Simulation summary

Q: What does r2SCAN meta-GGA give for ordered Ga₁.₇₅Al₀.₂₅O₃ in P1̄?
A: The optical dielectric constant calculated with r2SCAN is 3.66.

Q: What does HSE06, on the structure from r²SCAN give for SbSiTe₃ in R3̄?
A: The high-frequency dielectric constant (HSE06) is 13.17.

Task: estimate the AMSET without the carriers' screening of phonons (r²SCAN's bands fitted to HSE06's, with spin-orbit coupling) result for MgCd₂Se₃ in Imm2.
Answer: fraction of hole scattering due to polar phonons in the pure crystal at 600 K 95 %, ratio of the maximum p-type power factor along the best axis to the worst-axis power factor at the same carrier concentration (AMSET, 600 K) 1.6, doping-optimised p-type AMSET power factor along the most favourable axis at 600 K 10.6 μW/(cm K²), hole conductivity σ_p from AMSET (10¹⁹ holes/cm³, 600 K) 10 S/cm and AMSET carrier mobility at a p-type doping level of 10¹⁹ cm⁻³ and T = 600 K 6 cm² V⁻¹ s⁻¹

Task: estimate the r2SCAN meta-GGA result for Ba₃Ti₃O₆(BO₃)₂ in P6̄2m.
Answer: mass per unit volume 4.99 g cm⁻³, decomposition energy ΔE_d (compound minus competing phases) 14 meV per atom and crystal binding energy relative to isolated atoms 6.55 eV per atom

Q: What does r²SCAN+rVV10 give for a (3 1 0)-oriented surface of MgIn₂S₄ in Fd3̄m?
A: The E_surf is 0.72 J/m².

Q: What does r²SCAN+rVV10 give for ordered Mg₀.₇₅Cd₀.₂₅S in P4̄3m?
A: The B_0 is 61 GPa.

Task: estimate the HSE06 hybrid DFT result for Ba₃Si₂B₆O₁₆ in P1̄.
Answer: calculated smallest direct band-gap energy E_g,dir 7.47 eV

Q: What does r2SCAN meta-GGA give for a (4 0 1̄)-oriented surface of ordered PbZr₀.₆Ti₀.₄O₃ in Cm (remark: may be polar)?
A: The E_surf is 1.12 J/m².